DFT results

| compound | theory | remark | result |
|---|---|---|---|
| Ta5B6 (111)/LaSeF (10-10) | r2SCAN+rVV10 | - | shortest nearest-neighbour distance across the interface 1.99 angstrom; interfacial dipole shift 0.70 eV |
| LiTl (111)/K3Bi (10-10) | r2SCAN+rVV10 | this method failed a lab check: work of separation | ideal work of separation 0.63 J m⁻² |
| Pm-3m RuAl(110) on I4/mmm Sr3Ti2O7(001) | r2SCAN+rVV10 | this method failed a lab check: work of separation | ideal work of separation 0.97 J m⁻² |
| Ni2Ge/Si (110) | r2SCAN with HSE06 band edges | - | n-type SBH 0.47 eV; p-type SBH 0.65 eV |
| Zr3GeO8 (001)/XeIF7 (001) | r2SCAN+rVV10 with HSE06 band edges | - | hole barrier from Zr3GeO8 into XeIF7 2.24 eV; electron barrier from XeIF7 into Zr3GeO8 3.26 eV |
| RbLuSe2 (10-14)/CoSb3 (110) | r2SCAN+rVV10 | - | shortest nearest-neighbour distance across the interface 2.33 angstrom |
| ML h-BN contacted by Ti (10-11) | r2SCAN+rVV10 | - | work of separation without relaxation 2.042 J m⁻²; monolayer–substrate separation 2.247 angstrom; WF of the contact 4.158 eV; sheet-induced vacuum level shift -0.825 eV |
| NbTe4 (111) on an In6WO12 (0001) substrate | r2SCAN+rVV10 with HSE06 band edges | this method failed a lab check: a barrier's change between two metals on one substrate | n-type SBH 0.32 eV; p-type SBH 3.40 eV |
| PdCoO2/β-Ga2O3 (001) | r²SCAN | - | specific interface energy γ_i 0.68 J m⁻² |
| amorphous Al2Si2O7 gate dielectric on ML MoSe2 | r²SCAN | a learned potential made the glass; this method failed its lab check | dielectric layer mass density 2.375 g/cc; insulator ε_∞ 2.264 |
| LaScO3/LaY0.25Lu0.75O3 heterojunction (substrate: Ba0.5Pb0.5HfO3(001)) | a dielectric-dependent hybrid with spin–orbit coupling | this method failed a lab check: barrier for electrons | electron barrier from LaScO3 into LaY0.25Lu0.75O3 0.825 eV |
| amorphous ZrO2/SrTi interface | r²SCAN | a learned potential made the glass | separated-electrode WF 2.836 eV; ideal work of separation with unrelaxed surfaces 3.383 J m⁻² |